DFT results

Crystal; Space group; Case; Functional; Remark; Result
CuAu-type In0.5Ga0.5As; -; Ni interstitial (Ni(i)), ordered phase of the alloy, lowest-energy point on the hopping path; HSE06; "a rival form or path lies close; not checked against measurements"; "lowest principal value of the force dipole tensor at defect charge q = 0 (positive when it dilates the crystal) 0.0 eV; P_2 (q = 0), elastic dipole tensor eigenvalue with P_1 ≤ P_2 ≤ P_3 (positive for expansion) 2.7 eV; maximum eigenvalue of the elastic dipole tensor P_ij for q = 0 (positive = expansive) 4.9 eV"
magnesium–lanthanum neutral-atom pair in isolation; -; unrestricted formalism, lowest electronic state obtained; scalar-relativistic PBE0; unlike r2SCAN's; "excess of α over β electrons at an interatomic distance of 0.7 Å 3; excess of α over β electrons at an interatomic distance of 1.2 Å 3; excess of α over β electrons at an interatomic distance of 1.6 Å 1"
α-cristobalite SiO2(101) with 4.9 single silanols per nm²; -; "band of the O-H stretch of weakly hydrogen-bonded OH bonded to Si (the higher in wavenumber of 2 such; 2 modes per cell) at the reacting site before the step O-HfCl3* + N2H4 → O-HfCl2(NHNH2)* + HCl (earlier: HfCl4 binds at O-H and loses Cl as HCl), 1.6 nm² cell"; r2SCAN+rVV10; such values missed their lab check in r2SCAN+rVV10; "harmonic vibrational frequency of the band's lowest mode 3776 cm⁻¹; ω_harm (highest mode of the band) 3783 cm⁻¹"
(10-10) 180° domain wall in wurtzite Al0.083Ga0.917N; -; zigzag IDB* wall, 1 random configuration, cell size 216 sites; r2SCAN on r2SCAN+rVV10 geometries; not checked against measurements; "domain-wall energy 327 mJ/m²; average barrier to domain-wall displacement by one step with the wall constrained to stay planar 571 mJ/m²"
amorphous TiO2 surface bearing 4.1 OH groups per nm²; -; "reaction [C2H5O]* + Hf(NMe2)4 → NMe2* + [C2H5O]Hf(NMe2)3 (Hf(NMe2)4 = tetrakis(dimethylamido)hafnium) at a full inhibitor layer of ethanol (bound by EtOH + OH* → C2H5O* + H2O; 4.1 per nm²), 1.46 nm² periodic slab model"; rev-vdW-DF2//r2SCAN+rVV10; "not checked against measurements; one patch of a glass that a learned potential made"; reaction energy between isolated reactants and isolated products -0.08 eV
heavily tin-doped germanium (Fd-3m, 3.12% of sites substituted, 1.4×10²¹ cm⁻³); -; neutral dopants arranged periodically, fixed undoped r2SCAN cell, without spin-orbit interaction, E_c evaluated at L; HSE06 on r2SCAN geometries; not checked against measurements; scattering potential of the dopant for conduction electrons (product of cell volume and r.m.s. matrix element, wave vector change 1.11 Å⁻¹, 0.03 eV from the band edge) 36 eV Å³
clean TiN (100) facet; -; "reaction [CHO2]* + Ru(tmm)(CO)3 → [CHO2]Ru(tmm)(CO)2* + CO (Ru(tmm)(CO)3 = tricarbonyl(trimethylenemethane)ruthenium) at a full inhibitor layer of HCOOH (bound by HCOOH → CHO2* + ½ H2; 5.6 per nm²), 1.78 nm² periodic slab model"; r2SCAN+rVV10; "not checked against measurements; from a constrained structure, not a true saddle"; "TS energy relative to separated reactants 1.83 eV; activation barrier relative to the adsorbed state 2.40 eV"
cobalt aluminide (CoAl); Pm-3m; substrate-free layer, 0.71 nm thick, parallel to the (100) plane, 5 atomic layers, Al-terminated on both sides, T = 300 K, transport along [010]; PBEsol; not checked against measurements; "width-normalised Sharvin conductance G_Sh/W 7.56 G₀/nm; ballistic conductance per unit cross-sectional area 0.830 ×10¹⁵ S/m²; ballistic conductance per unit area relative to bulk 1.71; conductivity normalised by its bulk value at the same constant τ 1.70; percentage of ballistic conductance carried by majority-spin electrons 72 %"
L12 LaPd3; -; r²SCAN geometry; r2SCAN+SOC; -; ρλ at constant λ 18.9 ×10⁻¹⁶ Ω m²
a-Si3N4 with 4.3 NH2/nm² and 4.3 NH/nm²; -; "reaction N-H* + Mo(MeCp)(CO)2(NO) → N-Mo(CO)2(NO)* + MeCpH (Mo(MeCp)(CO)2(NO) = dicarbonyl(methylcyclopentadienyl)(nitrosyl)molybdenum) at a full inhibitor layer of acetylacetone (enol) (bound by Hacac + NH2* → C5H7O2* + NH3; 3.4 per nm²), less one molecule per cell,, 1.16 nm² periodic slab model"; optB88-vdW//r2SCAN+rVV10; "not checked against measurements; its edge-sharing tetrahedra may be unusually reactive; one patch of a glass that a learned potential made; the separated products may be too high; the slab has a lower form"; reaction energy between isolated reactants and isolated products 1.79 eV
amorphous InGaZnO4 of low density (5.53 g/cm³); -; "O atom (bonded to 3 In; 3.48 Å from the defect) at interstitial H (charge -1; as a hydroxyl; nearest metals In at 2.6 Å, Ga at 2.6 Å, Ga at 3.1 Å, In at 3.3 Å and Ga at 3.4 Å)"; LAK on r2SCAN geometries; "such values missed their lab check; a learned potential made the glass; metals trap two of the electrons, and in HSE06 such forms are almost never as stable as charge +1"; C_Q (e²qQ/h) of ¹⁷O 2.89 MHz
zinc-blende Si0.5Ge0.5; -; vacancy-F pair (V(Si)–F(i)), alloy with ordered site occupancy, spin-only moment 0 μ_B at charge state +1, 1 μ_B at charge state 0; DD-r2SCAN; the same atoms are lower as another defect; "offset ΔQ of the potential energy curve minima for charge states +1 and 0 3.28 amu^½ Å; max. atomic displacement, +1/0 0.38 Å"
amorphous Al2O3 surface bearing 7.2 OH groups per nm²; -; "MoO2Cl2 adsorbed on a full inhibitor layer of acetic acid (bound by AcOH + OH* → C2H3O2* + H2O; 5.4 per nm²), less one molecule per cell,, 1.11 nm² periodic slab model"; ωB97M-V//r2SCAN+rVV10; "not checked against measurements; one patch of a glass that a learned potential made; the reference layer relaxed to a lower form; the slab has a lower form"; energy change on adsorption of the intact molecule (negative if bound) -1.19 eV
MeSO3H adsorbed on bare θ-TaN(0001), ending in Ta; -; coverage 1.12 per nm², intact; r2SCAN+rVV10; "the surface is metastable, as it has a lower form; at best metastable, as a reacted form is lower in r2SCAN+rVV10"; "surface deformation energy 0.16 eV; adsorbate strain energy (distortion/interaction analysis) 0.60 eV; E_int between the deformed adsorbate and surface -2.11 eV; nonlocal correlation contribution to the adsorption energy (dispersion) -0.36 eV"
reaction Cu(Me-amd)* → Cu* + Me-amd* on Al-terminated θ-CuAl2(001); -; Me-amd: N,N'-dimethylacetamidinate; optB88-vdW//rev-vdW-DF2; "this method puts whole depositions too far uphill; the surface itself rearranges"; reaction energy with each species adsorbed separately -0.37 eV
gas-phase reaction Hf(CH3)2Cp2 + SiH(OSiH3)3 → HfH(CH3)Cp2 + Si(CH3)(OSiH3)3; -; "second reactant: a molecular model of a hydride; surface modeled: silica"; transition-state theory with Eckart tunneling on PW6B95-D3(BJ)//ωB97X-D3(BJ); not checked against measurements; "log10 of the high-pressure-limit rate constant (cm³ molecule⁻¹ s⁻¹) at 100 °C -25.4; log10 of the high-pressure-limit rate constant (cm³ molecule⁻¹ s⁻¹) at 200 °C -23.8; log10 of the high-pressure-limit rate constant (cm³ molecule⁻¹ s⁻¹) at 300 °C -22.7; log10 of the high-pressure-limit rate constant (cm³ molecule⁻¹ s⁻¹) at 400 °C -21.9"
vacant O site near the interface of (001)-oriented monoclinic HfO2 on amorphous SiO2; -; 2.2 Å into the amorphous SiO2 from interface 1, total charge 0, reaction: among the atoms of Si-Si + HF, a step that breaks Hf-F, O-Si, Si-F, Si-O and Si-H and forms Si-H and Si-F; r2SCAN+rVV10 + transition-state theory with a kT/h prefactor; "one path at one site in one model; a more direct path may be much lower; not checked against measurements"; "log10(k_f/s⁻¹) with zero-point energy correction at 125 °C -14.9; log10(k_f/s⁻¹) with zero-point energy correction at 400 °C -3.3; log10 of the ZPE-corrected reverse rate constant in s⁻¹ at 125 °C 8.4; log10 of the ZPE-corrected reverse rate constant in s⁻¹ at 400 °C 10.5"
amorphous In-Ga-Zn oxide (In:Ga:Zn = 2:1:1); -; "Zn atom (bonded to 4 O; 3.77 Å from the defect) at an O vacancy holding one H (charge +1; as H on metal; the missing O was bonded to 2 In and 1 Ga; nearest metals In at 2.1 Å, In at 2.4 Å, Zn at 2.6 Å, Ga at 2.7 Å and Zn at 3.1 Å)"; LAK on r2SCAN geometries; "such values missed their lab check; a learned potential made the glass"; C_Q (e²qQ/h) of ⁶⁷Zn -22.0 MHz
Rh_4 cluster supported on a WS2 monolayer; -; lowest-energy geometry found, no chemical reaction with the support; r2SCAN+rVV10; this method missed its lab check; "binding energy per atom relative to isolated adatoms (positive = bound) 0.81 eV; adatom detachment energy (one atom, final state an isolated adatom) 1.56 eV; formation energy per atom relative to the bulk metal 2.31 eV; average binding energy per atom of the supported cluster, free-atom reference (positive = bound) 3.47 eV; energy to split into supported clusters of 2 and 2 atoms 1.83 eV"
one yttrium atom on an unsupported, defect-free monolayer of InSe; -; -; rev-vdW-DF2 on r2SCAN+rVV10 geometries; "not checked against measurements; a trap on the path costs more to leave"; through-sheet diffusion barrier from where the atom lands 1.17 eV
one W adatom on strained Ru(0001) (ε_xx = ε_yy = +3%); -; -; PBEsol; the same calculation in r2SCAN+rVV10 missed its lab check on metal adatoms; adatom binding energy relative to the free atom (negative = bound) -7.914 eV
chlorine-terminated Si(110) surface; -; reaction SiH2(g) + Cl* → SiH2Cl* (insertion in a surface bond) at a surface Si atom, 1.25 nm² simulation cell; HSE06-D3(BJ)//r2SCAN+rVV10 with a CCSD(T) cluster correction; "not checked against measurements; includes the strain of a crowded layer"; "E_a from the adsorbed state 0.47 eV; energy barrier of the reverse step 2.58 eV"
scandium–zirconium neutral-atom pair in isolation; -; lowest-energy electronic solution found, vs. two non-interacting atoms; scalar-relativistic MP2; not checked against measurements; "potential energy of interaction with the atoms 0.4 Å apart 2794.4 eV; potential energy of interaction with the atoms 0.45 Å apart 1991.6 eV; potential energy of interaction with the atoms 0.5 Å apart 1467.5 eV; potential energy of interaction with the atoms 0.6 Å apart 848.5 eV; potential energy of interaction with the atoms 0.7 Å apart 514.5 eV; potential energy of interaction with the atoms 0.8 Å apart 315.0 eV"
CO2* → CO* + O* on Rh(111) at a CO precoverage of 9.9 nm⁻²; -; periodic surface cell of 1.01 square nanometres; optB88-vdW//rev-vdW-DF2; not checked against measurements; reaction energy with each species adsorbed separately 0.30 eV